DD-r2SCAN run on monoclinic HfO2, S–C defect pair (S_O–C_O), lowest-energy configuration for each charge state (remark: the supercell may bias an open shell's anisotropy; not checked against measurements) finished: lowest of the three principal elastic dipole components, charge +1, Fermi level pinned to the VBM (positive = lattice dilation) = 1.4 eV, middle eigenvalue of the elastic dipole tensor, charge state +1, E_F at the valence band maximum (positive for lattice expansion) = 11.4 eV, maximum principal elastic dipole, charge +1, E_F − E_VBM = 0 (positive for expansion) = 17.0 eV
LC-ωPBE-D3(BJ)/SMD//B3LYP-D4 run on splitting of the silicon model compound Si(SiH3)2F-SiH3 at the Si-Si bond by the NH2O⁻ anion in water, 3 extra explicit H2O, [etchant] = 1 M, associative pathway (remark: this method missed its lab check) finished: Gibbs free energy of the product complex relative to the separated reactants at 25 °C = -112.7 kJ/mol
LAK on r2SCAN geometries run on Ga-Zn-O in the amorphous phase (Ga:Zn at. ratio 2:1), O atom (bonded to 1 Ga and 2 Zn; 2.46 Å from the defect) at an O vacancy holding two H (charge +2; as one H on metal and a hydroxyl; the missing O was bonded to 2 Ga and 1 Zn; nearest metals Ga at 1.8 Å, Ga at 1.9 Å, Zn at 3.2 Å, Ga at 3.4 Å and Ga at 3.5 Å) (remark: such values missed their lab check; a learned potential made the glass) finished: ¹⁷O C_Q = 4.42 MHz
r2SCAN+rVV10 with PBEsol's Born charges and ε∞ run on BaTiO3 (perovskite, 8 f.u. cell, 1 Na in place of Ba, 1 Ta in place of Ti), 1 SQS, σ = 0, Cm, a_pc ≤ b_pc ≤ c_pc, monodomain, 0 K, clamped lattice (remark: this method missed its lab check; the cell is polar, so this may be a frozen ferroelectric's response; its force constants are noisier than usual) finished: b-axis polarisation at 1 MV/cm relative to zero field (softer sense) = 5.98 μC/cm², b-axis energy storage density (ESD) at 1 MV/cm in the softer sense = 3.17 J/cm³
HSE06 on r2SCAN geometries run on H-capped Si(110) (one H per top Si) after extra H uptake of 3.2 per nm², recoil ejection of H from the surface, topmost H, bonded to 1 surface Si atom, initial velocity along the outward normal, 1.25 nm² supercell, T = 0 K (remark: the same calculation in r2SCAN missed its lab check on differences between elements' cohesive energies) finished: unrelaxed binding energy of H (cost of removal as a neutral atom, all atoms fixed) = 3.80 eV
LC-ωPBE-D3(BJ)/SMD//B3LYP-D4 run on Ge–Si bond oxidation reaction between Ge(SiH3)2(OH)-SiH3 (cluster representation of SiGe) and the aqueous H2O2/NH3 system, stepwise oxidation by 1 molar preassociated etchant with 3 added explicit waters (remark: this method missed its lab check; ωB97M-V's barriers for Ge and SiGe are far above those from measured etch rates) finished: overall free-energy barrier ΔG‡ (25 °C, largest climb from the reactants or any earlier minimum) = 80.2 kJ/mol, log₁₀(k_TST/s⁻¹) per bond (25 °C, [preassociated etchant] = 1 M) = -1.3
HISS run on wurtzite GaN in P63mc, N–As defect pair (N_i–As_N), total magnetization (μB): 0 for q = +3, 1 for q = +2 (remark: it has rearranged away from the named sites; one charge is never the lowest (negative U)) finished: generalised configuration coordinate offset ΔQ between the +3 and +2 charge states = 14.23 amu^½ Å, maximum displacement of any atom between the q = +3 and q = +2 geometries = 1.13 Å
RPBE on rescaled rev-vdW-DF2 geometries run on P out-diffusion at the Si-terminated C49-TiSi2(021) surface, axes a < c < b, 1.2 P atoms/nm², from its most stable site up to 2.37 Å deep to that on the surface (remark: not checked against measurements; the real surface would probably be partly covered by its own adatoms; a host atom moved far off its site; metastable, as a structure with a displaced host atom lies over 1 eV lower; the saddle leads to a state with a displaced host atom; not the effective barrier, as the route passes a lower minimum that would trap the atom) finished: energy of the saddle point relative to the starting site, without zero-point energy = 0.02 eV
HSE06 on r2SCAN geometries run on amorphous In-Ga oxide (In:Ga = 1:2), Ga atom (bonded to 4 O; 2.88 Å from the defect) at interstitial H (charge +1; as a hydroxyl; nearest metals Ga at 2.4 Å, Ga at 2.5 Å, In at 2.6 Å, Ga at 2.9 Å and In at 3.3 Å) (remark: such values missed their lab check; a learned potential made the glass; includes a lasting rearrangement of the glass) finished: ⁷¹Ga quadrupolar coupling constant C_Q = 18.3 MHz
harmonic transition-state theory on r2SCAN+rVV10//rev-vdW-DF2 run on dissociation of adsorbed CNH2 into adsorbed CNH and H on the Si/Ti-terminated Ti5Si3(0001) surface (remark: the same calculation in rev-vdW-DF2 missed its lab check on barriers; run without spin, with rev-vdW-DF2's change with spin added; the program warned about an electronic state; an adsorbed atom has sunk below the surface; the barrier may be too low, as DFT didn't follow the whole path) finished: base-10 logarithm of the per-site reverse rate constant in s⁻¹ at 300 °C and unit coverages = -9.5
r2SCAN+rVV10 run on TMS-functionalized SiO2(101) (α-cristobalite, 2.4 OTMS and 2.4 OH per nm²), band of the bend of OH bonded to Si (mixed with the Si-O stretch of OH bonded to Si; motion of the slab's own bonds; one mode per cell) at the reacting site before the step O-H* + SiMe3(NMe2) → O-SiMe3* + HNMe2, 1.6 nm² per periodic cell (remark: such values missed their lab check in r2SCAN+rVV10; one of several forms of this termination; less sure, as it couples to atoms that were held) finished: harmonic vibrational wavenumber ν̃ = 861 1/cm
r2SCAN+rVV10 run on B1 PbSe, substitutional Si impurity at the Se site (Si_Se) (remark: this charge state isn't settled) finished: nearest-neighbor Si-Se distance (charge state +4) = 2.40 Å, Si displacement from the ideal lattice site, charge state +4 = 2.53 Å, nearest-neighbor Si-Pb distance (charge state -2) = 2.83 Å, Si displacement from the ideal lattice site, charge state -2 = 0.00 Å
TASK on r2SCAN geometries run on C_P-doped InAlP2 (P-4m2) at 3.12% site fraction, 6.8×10²⁰ C/cm³, periodically doped ordered alloy, neutral impurities, r2SCAN cell parameters from before doping, excluding SOC (remark: not checked against measurements) finished: number of valence-band holes per acceptor = 1
HSE06 on r2SCAN geometries run on amorphous GeSe with one added Ru atom, ensemble mean over amorphous models, lowest-energy site in each (remark: not checked against measurements; a learned potential made the glass; a charge between them is left out, as it didn't stay on the guest) finished: (2+/0) thermodynamic transition level above the valence band edge = 0.41 eV
DFT-r2SCAN run on amorphous InGaZnO_x (In/Ga/Zn molar ratio 10/1/1), In atom (bonded to 5 O at 2.08 to 2.15 Å), defect-free, melt-quenched sample 5 (remark: such values missed their lab check, which had only other elements; a learned potential made the glass) finished: ¹¹⁵In C_Q = 157 MHz, quadrupole asymmetry parameter η = 0.53
DFT-HSE06 run on near-interface Si vacancy in HfO2/Si(001), 4.6 Å into the Si from interface 2, the lower (001) face of Si against HfO2, at a site bonded to 4 Si (remark: one site in one model; a nearby site is lower; a lower state of another sort isn't counted; the defect moves or rebonds away from this site; not converged with the cell's size; this method missed its lab check) finished: defect level (-1/-2) above E_V of a-HfO2 = 3.79 eV, E_C − E_t (-1/-2, a-HfO2) = 1.76 eV
DFT-r2SCAN run on Ni at the Σ27 (115) symmetric tilt grain boundary (tilt axis [1-10]) in fcc Cu, solute concentration at the boundary of 1 atom/1.00 nm² (remark: this method missed its lab check) finished: minimum segregation energy over all sites, relative to a substitutional site in bulk Cu (negative if bound) = -0.03 eV
r2SCAN on r2SCAN+rVV10 geometries run on non-crystalline SnO2, one N2 molecule, at one cell's bottleneck, in a ring of 5 Sn and 5 O atoms, centred 1.64 Å from the nearest atom of the undisturbed glass, closest contact N to O 2.26 Å (remark: not checked against measurements; a learned potential made the glass; bonds of the glass change; for the intact gas, which may also react with the glass) finished: permeation barrier (highest point on the lowest-barrier path through the glass, relative to the free gas) = 4.37 eV, diffusion energy barrier ΔE_diff (top of the easiest pathway through the glass, with the lowest-energy site as zero) = 4.07 eV
DD-r2SCAN run on hafnon (HfSiO4), B–Al defect pair (B_Si–Al_Si), lowest-energy configuration for each charge state (remark: not checked against measurements) finished: minimum principal component of the elastic dipole tensor for q = 0 (positive = expansive) = -2.6 eV, intermediate eigenvalue of the elastic dipole tensor in charge state 0 (positive for lattice expansion) = 9.0 eV, maximum eigenvalue of the elastic dipole tensor P_ij for q = 0 (positive = expansive) = 10.3 eV
binary-encounter-Bethe (BEB) theory on Hartree-Fock orbitals with an ωB97M-V threshold run on gaseous SnMe2(CF3), name: dimethyl(trifluoromethyl)tin (remark: this method missed its lab check) finished: maximum total EI cross section = 13.4 Å²
one-shot HSE06 on r2SCAN+rVV10 orbitals and geometries run on isolated GaN(0001) slab of 7 cation planes built from the P6_3mc wurtzite phase, 2×2 slab, 3 OH⁻ on the positive face and 3 H⁺ on the negative face, 1 Y on the Ga sublattice per 35 Å² cell, in the outermost cation layer next to the OH⁻-covered face (remark: not checked against measurements) finished: solution energy (taking up rock-salt YN and giving off wurtzite GaN) = -1.659 eV per Y
RPBE ΔSCF on r2SCAN+rVV10 geometries run on bare cubic TaN(100), distorted, Ga atom (in Cl2Ga; bonded to 2 Cl, and to Ta of the surface) of reacted GaCl3 (split into Cl2Ga (on Ta) and Cl (on Ta)), coverage 0.65 per nm² (remark: its lab check passed, but had no case like this; the thin slab distorts; the surface is metastable, as it has a lower form; the slab is probably too thin, so it may be 0.4 eV off; its calibration, in a metal, may not carry over; other products may be lower) finished: Ga 2p3/2 BE (vs. E_F, one-point calibration to experiment) = 1116.93 eV
harmonic transition-state theory on r2SCAN+rVV10//rev-vdW-DF2 run on decomposition of surface-bound (CH3)3CNH2 to surface-bound (CH3)3CNH and H on Mo(110) with 10.7 coadsorbed NH per nm², slab cell with a surface area of 1.12 nm² (remark: the same calculation in rev-vdW-DF2 missed its lab check on clean surfaces' barriers; may be too fast, as any rise to the separated fragments isn't counted) finished: 200 °C forward rate constant, log10(k/s⁻¹) = 2.1, 300 °C forward rate constant, log10(k/s⁻¹) = 4.0, 400 °C forward rate constant, log10(k/s⁻¹) = 5.4, log10 of the reactive uptake coefficient at 300 °C, excluding site blocking by the layer = -7.4
DFT-PBEsol run on monoclinic ZrO2, space group P21/c, with Sc on 12.5% and W on 6.25% of cation sites, stress-free, Zr26Sc4W2O64 SQS supercell, one configuration (remark: not checked against measurements) finished: energy referenced to the polar Pca21 structure = -60.4 meV per formula unit